Calculated properties

Formula, Space group, System, Theory, Remark, Result
TiAl3, I4/mmm, "Be migration by the vacancy mechanism, on Al's site, paired with a vacancy of Al", r²SCAN, in the lowest pair an atom of Ti has filled the Al vacancy and left its own site empty, "Q_Bader(Be), lowest-energy state 0.03 e; magnetic moment of Be in the lowest-energy state 0 μB; ΔV_rel (ground state) -7.9 Å^3; nearest beryllium-aluminum separation in the lowest-energy state 2.55 Å; nearest beryllium-titanium separation in the lowest-energy state 2.78 Å"
Ta4N5, I4/m, "substitutional Be impurity at the N site, energetically preferred site among the inequivalent ones", r²SCAN, -, QTAIM atomic charge q(Be) 1.48 e; Be magnetic moment 0 μB; relaxation volume -0.2 Å^3; shortest Be-N interatomic distance 1.69 Å